Simulation summary

At the r²SCAN+rVV10 level, the band of the C-H stretch of CH bonded to two C and O (one mode per cell) at the reacting site after the step O-HfCl3* + iPrOH → O-HfCl2(OiPr)* + HCl (earlier: HfCl4 binds at O-H and loses Cl as HCl) on α-cristobalite SiO2(101) with 4.9 single silanols per nm² (1.6 nm² cell) (remark: not checked against measurements; the product may have lower forms) shows an I$_{IR}$ per cell (E ⊥ surface) of 15 km/mol.
According to r²SCAN+rVV10, the band of the bend of OH bonded to two Hf (the 5th highest in wavenumber of 6 such; one mode per cell) on amorphous HfO2 with 6.7 OH per nm² (1.2 nm² cell) (remark: not checked against measurements; one small patch, and a learned potential made the glass) has an I$_{IR}$ per cell (E ⊥ surface) of 30 km/mol.